gamma-tungsten trioxide, Na substituting for W (Na_W) (site 2 of 2), site fraction 1/8 by DFT-r2SCAN => maximum site-projected spin moment 1.224 Bohr magnetons
cobalt distannide [I4/mcm, no. 140], Al substituting for Co (Al_Co), site fraction 1/8 by DFT (LDA) (remark: doubtful: it includes the strain energy of another functional's geometry) => energy of substitution 0.89 eV
Mg6Zn2SeS5Te2 [Fmm2, no. 42] by DFT-HSE06 => mixing energy relative to Mg3ZnSe3Te and Mg3ZnS3Te in the Pmm2 structure 5.087 meV/atom
lanthanum manganese gold germanide (La2MnAu3Ge4) [P-4m2, no. 115], neutral Ge vacancy (V_Ge) (site 3 of 3), vs. pure elements, 30 atoms/cell by DFT-HSE06 (remark: doubtful: it includes the strain energy of another functional's geometry) => ΔEf 1.56 eV
HfGe2SiO8 [Immm, no. 71] by LAK => volume per atom 9.9 Å^3/atom
SrLa5Ag6, (010) film, about 8 Å thick ({110} on the underlying cubic axes) by DFT-PBEsol (remark: doubtful) => density of states within about 0.2 eV of the Fermi energy 1.146 states/eV per atom
niobium palladium sulfide (Nb3PdS6) [R-3, no. 148], (11-20) surface plane, 5.8 Å thick film by r2SCAN+D3(BJ) => E_vac − EF 5.39 eV
Hf2VS4Se2 [C2/m, no. 12], two-dimensional structure, 1-layer by HSE06+D3(BJ) => maximum site-projected spin moment 1.126 Bohr magnetons